Calculated properties

| crystal | system | method | remark | mean Born effective charge of Mg along a [e] | mean Born effective charge of Mg along b [e] | mean Born effective charge of Mg along c [e] | mean Born effective charge of B along a [e] | mean Born effective charge of B along b [e] | mean Born effective charge of B along c [e] |
|---|---|---|---|---|---|---|---|---|---|
| rock-salt MgO with 2 B for Mg and 2 N for O in 16 formula units | lowest arrangement found, stress-free, space group Cc, pseudocubic axes a ≤ b ≤ c | PBEsol on r2SCAN+rVV10 geometries | not checked against measurements; the rock-salt cell is probably only metastable | 1.99 | 1.97 | 1.97 | 1.73 | 2.21 | 2.04 |